At the r²SCAN level, a Zn atom (bonded to 4 O; 3.63 Å from the defect) at an O vacancy (charge +2; the missing O was bonded to 2 Ga and 1 Zn; nearest metals Zn at 2.8 Å, Ga at 2.9 Å, Ga at 3.0 Å, Zn at 3.0 Å and Ga at 3.3 Å) in amorphous Ga-Zn-O with Ga:Zn = 1:2 (remark: such values missed their lab check; a learned potential made the glass; includes a lasting rearrangement of the glass) shows a ⁶⁷Zn quadrupole coupling constant (C_Q) of 22.5 MHz and an EFG asymmetry parameter η of 0.58.
At the optB86b-vdW on r2SCAN geometries level, a Nb atom occupying a Mo lattice site (Nb_{Mo}) in orthorhombic molybdenum mononitride in No. 62 (remark: not checked against measurements; the perfect host can distort, which makes this less sure) shows a heat of solution of niobium (references: bulk Nb and bulk Mo) of -1.17 eV.
According to DD-RSH-CAM, Re on Hf's site in HfZrO4 in P21 (an ordered alloy) has a full width at half maximum of the emission band at room temperature for electron capture at charge +1 of 0.85 eV.
At the r2SCAN-D4//rev-vdW-DF2 level, gaseous Os2(C5Me5)2H4 in the saturated vapor over solid Os2(C5Me5)2H4 (molecular crystal in the P2/c structure, primitive cell of 2 formula units) (remark: the same calculation in rev-vdW-DF2 missed its lab check on differences between like compounds; melting and decomposition are ignored; this method overstates metal-organics' vapor pressures, on average over tenfold; a very soft mode may overstate the entropy and pressure) shows a mole fraction x at the 1 Torr vapor-pressure temperature of 1.